Calculated properties

When a Re_Zr center in monoclinic zirconium dioxide (total magnetic moment 2 μB for q = -1 and 1 μB for q = -2, metastable configuration at q = -2) is calculated with HSE06 (remark: one charge is never the lowest (negative U); the host also self-traps holes; such values missed their lab check), the spectral width of the emission at T = 0 K (h⁺ capture, initial q = -2) is 0.47 eV.
When silicon at the coincidence-lattice interface of copper (111) with the oxygen-terminated (0001) face of α-quartz SiO₂ (A = 0.66 nm² per solute, coincidence lattice of 4:1 surface meshes, azimuthal rotation 0°, SiO₂ strained by 2.8% and 2.8%) is calculated with PBEsol (remark: the same calculation in r2SCAN missed its lab check; an idealized interface, with no sites tried inside the SiO2; the conductor would break within itself first; the bare oxygen-rich face may have a lower form), the effect of solute on work of separation, per solute atom, Rice-Wang (positive = cohesion-enhancing, negative = embrittling), Cu-side fracture surface carrying the solute is 1.15 eV.
We ran B2GP-PLYP-D3(BJ)//ωB97X-D3(BJ) on the unimolecular decomposition of AsOI(g) to AsI(g) and O(g) (remark: not checked against measurements) and found that its bond dissociation energy D_0 is 5.01 eV.
When the gas-phase electron-impact dissociative ionization e + SnH₂(C₂H₄) → SnH(C₂H₄)⁺ + H + 2e is calculated with CCSD(T)//ωB97X-D3(BJ) (remark: not checked against measurements), the 0 K thermochemical limit for the reaction is 9.21 eV.
We ran CCSD(T)//ωB97X-D3(BJ) on the dissociation of gaseous Co(SiH₃)(CO)₂ into Co(SiH₃)(CO) and CO (remark: not checked against measurements; a ground state's spin is unsure) and found that its bond dissociation energy D_0 is 0.98 eV.
When an In atom (bonded to 5 O at 2.02 to 2.21 Å) in amorphous In-Ga-Zn oxide (In:Ga:Zn = 5:1:3) (defect-free, quenched sample 2) is calculated with LAK on r2SCAN geometries (remark: such values missed their lab check, which had only other elements; a learned potential made the glass; the sign means little, as η is near 1), the ¹¹⁵In nuclear quadrupole coupling constant (C_Q) is -176 MHz.
When the reaction O-H* + SiMe2(nBu)(NMe2) → O-SiMe2(nBu)* + HNMe2 (SiMe2(nBu)(NMe2) = butyl(dimethylamino)dimethylsilane) on methylated amorphous SiO2 (a model of SiOCH), with 2.8 Si-CH3 and 1.4 OH per nm² (1.45 nm² cell, gas at 10 Pa) is calculated with transition-state theory on HSE06-D3(BJ)//r2SCAN+rVV10 (remark: r2SCAN+rVV10 missed its lab check on sticking probabilities; one patch of a glass that a learned potential made; the slab may have a lower form), the log₁₀ of the net reaction rate per surface site (s⁻¹) at 150 °C, side reactions ignored is 0.9, the log₁₀ of the net reaction rate per surface site (s⁻¹) at 250 °C, side reactions ignored is 0.0, the log₁₀ of the net reaction rate per surface site (s⁻¹) at 350 °C, side reactions ignored is -0.6 and the log₁₀ of the net reaction rate per surface site (s⁻¹) at 450 °C, side reactions ignored is -1.0.
When H2O adsorbed on hydroxylated α-Al2O3(1-102), with 4.1 terminal OH and 4.1 bridging OH per nm² (coverage 0.82 per nm², intact) is calculated with r2SCAN+rVV10 (remark: not checked against measurements), the ΔE_ads (negative means binding) is -2.06 eV.
When the C–Cr pair (neutral atoms, isolated) (lowest state found, E(AB) − E(A) − E(B)) is calculated with scalar-relativistic r2SCAN (remark: not checked against measurements), the interaction energy at a separation of 0.8 Å is 54.64 eV, the interaction energy at a separation of 0.9 Å is 29.33 eV, the interaction energy at a separation of 1 Å is 15.11 eV, the interaction energy at a separation of 1.1 Å is 6.966 eV, the interaction energy at a separation of 1.2 Å is 2.199 eV and the interaction energy at a separation of 1.3 Å is -0.551 eV.
We ran r2SCAN on r2SCAN+rVV10 geometries on a C atom (in C5H7O2; bonded to H and 2 C) of reacted acetylacetone (enol) (split into C5H7O2 (on Ga) and H (on N)) on bare GaN(10-10) (coverage 1.01 per nm²) (remark: other products may be lower) and found that its Bader effective charge of carbon in the ground state is 0.07 e, its Q_Bader of C (final state, incl. core-hole charge) is -1.24 e and its Bader electrons gained by the adsorbate upon core-hole creation (overestimates the charge transfer) is 0.19.
We ran ωB97M-V//ωB97X-D3(BJ) on the gas-phase dissociative electron attachment e⁻ + GeMeBr3 → GeBr3⁻ + CH3 (remark: not checked against measurements) and found that its 0 K thermochemical limit for the reaction is -0.69 eV.
When gaseous Cu(NMe2) (name: (dimethylamido)copper) is calculated with ωB97X-D3(BJ), the zero-point energy E_ZP is 2.206 eV.